According to PBEsol, LaRhIn5 intermetallic [#123] has a square-wire resistivity ρ (w = 8 nm, T = 300 K) of 26.9 uOhm cm.

According to PBEsol, NaTi2O2N [#164] has a square-wire resistivity ρ (w = 8 nm, T = 300 K) of 44.4 uOhm cm.

At the PBEsol level, ZrCuSi (zirconium copper silicide) [#129] shows a square-wire resistivity ρ (w = 8 nm, T = 300 K) of 32.0 uOhm cm.

According to PBEsol, MgRhCd intermetallic [#107] has a square-wire resistivity ρ (w = 8 nm, T = 300 K) of 21.4 uOhm cm.

At the PBEsol level, TaPt2 intermetallic [#71] shows a square-wire resistivity ρ (w = 8 nm, T = 300 K) of 12.0 uOhm cm.

According to PBEsol, KCo2As2 (potassium cobalt arsenide) [#139] has a square-wire resistivity ρ (w = 8 nm, T = 300 K) of 32.0 uOhm cm.

At the PBEsol level, RbBe2Sb2 (rubidium beryllium antimonide) [#139] shows a square-wire resistivity ρ (w = 8 nm, T = 300 K) of 29.0 uOhm cm.

According to PBEsol, TiTa2B4 (titanium tantalum boride) [#71] has a square-wire resistivity ρ (w = 8 nm, T = 300 K) of 23.4 uOhm cm.

According to PBEsol, ThBiPo [#139] has a square-wire resistivity ρ (w = 8 nm, T = 300 K) of 40.1 uOhm cm.

According to PBEsol, Sc2TcAg2 [I4/mmm] has a square-wire resistivity ρ (w = 8 nm, T = 300 K) of 16.0 uOhm cm.

At the PBEsol level, CaRuB4 (calcium ruthenium boride) [#65] shows a square-wire resistivity ρ (w = 8 nm, T = 300 K) of 30.3 uOhm cm.

At the PBEsol level, alpha-tantalum hemicarbide shows a square-wire resistivity ρ (w = 8 nm, T = 300 K) of 40.7 uOhm cm.

At the PBEsol level, LaZn2Ga2 intermetallic [#139] shows a square-wire resistivity ρ (w = 8 nm, T = 300 K) of 31.6 uOhm cm.

According to PBEsol, copper(II) selenide (CuSe) [#186] has a square-wire resistivity ρ (w = 8 nm, T = 300 K) of 34.5 uOhm cm.

At the PBEsol level, SrNi2Ge (strontium nickel germanide) [#166] shows a square-wire resistivity ρ (w = 8 nm, T = 300 K) of 13.6 uOhm cm.

At the PBEsol level, rhenium(V) oxide (Re2O5) [#65] shows a square-wire resistivity ρ (w = 8 nm, T = 300 K) of 4.5 uOhm cm.

According to PBEsol, Hf2Ga intermetallic [#140] has a square-wire resistivity ρ (w = 8 nm, T = 300 K) of 26.6 uOhm cm.

At the PBEsol level, CaOsSi (calcium osmium silicide) [#129] shows a square-wire resistivity ρ (w = 8 nm, T = 300 K) of 48.8 uOhm cm.

According to PBEsol, Th3RhAl3Si2 (thorium rhodium aluminum silicide) [#189] has a square-wire resistivity ρ (w = 8 nm, T = 300 K) of 56.3 uOhm cm.

At the PBEsol level, Lu2GeTe [#166] shows a square-wire resistivity ρ (w = 8 nm, T = 300 K) of 79.8 uOhm cm.

At the PBEsol level, Ti2TaRu intermetallic [#225] shows a square-wire resistivity ρ (w = 8 nm, T = 300 K) of 27.9 uOhm cm.

At the PBEsol level, AgAl4 intermetallic [#164] shows a square-wire resistivity ρ (w = 8 nm, T = 300 K) of 11.3 uOhm cm.

According to PBEsol, CsCu2Si [R-3m] has a square-wire resistivity ρ (w = 8 nm, T = 300 K) of 26.2 uOhm cm.

According to PBEsol, merenskyite (palladium ditelluride) has a square-wire resistivity ρ (w = 8 nm, T = 300 K) of 33.3 uOhm cm.